With DFT-r2SCAN, we obtain for CaCo2O6 (P-31m) (+0.75% axial strain in the [11-20] direction) (remark: doubtful: the cells may differ in a second way, such as a distortion that only some of them made, so their differences needn't come from the stated change; without LO-TO splitting) a top zone-centre optical mode of 685 cm^-1. With PET-MAD-S 1.6 (machine-learned potential), we obtain for Ir6Al2B (Fm-3m) (remark: without LO-TO splitting) a top zone-centre optical mode of 755 cm^-1. With PET-OMat-S (machine-learned potential), we obtain for LaNiBi (F-43m) (shear strain of +3.6% between the [001] and [110] directions) (remark: without LO-TO splitting) a top zone-centre optical mode of 133 cm^-1. With rVV10, we obtain for TiSe2I2 (C2/m) (remark: without LO-TO splitting) a top zone-centre optical mode of 313 cm^-1. Calculations on Y3Lu5O4 (C2) with SevenNet-0 (machine-learned potential) (remark: without LO-TO splitting) yield a top zone-centre optical mode of 362 cm^-1. With PET-OMAD-S (machine-learned potential), we obtain for Hf2CN4 (P-3m1) (remark: without LO-TO splitting) a top zone-centre optical mode of 2083 cm^-1. With PET-OMat-S (machine-learned potential), we obtain for In3SbTe2 (Immm) (pressure: 0.5 GPa) (remark: without LO-TO splitting) a top zone-centre optical mode of 111 cm^-1. With DFT-PBEsol, we obtain for ScPb (Cmcm) (remark: without LO-TO splitting) a top zone-centre optical mode of 205 cm^-1. With DFT-PBEsol, we obtain for WVC2 (P-6) (remark: without LO-TO splitting) a top zone-centre optical mode of 809 cm^-1. Calculations on PbSn4S5 (R-3m) with DFT-PBEsol (remark: without LO-TO splitting) yield a top zone-centre optical mode of 229 cm^-1. With PET-MAD-S 1.6 (machine-learned potential), we obtain for ScGeTe (P4/nmm) (remark: without LO-TO splitting) a top zone-centre optical mode of 201 cm^-1. With SevenNet-0 (machine-learned potential), we obtain for Nb6CN2 (P-31m) (remark: without LO-TO splitting) a top zone-centre optical mode of 544 cm^-1.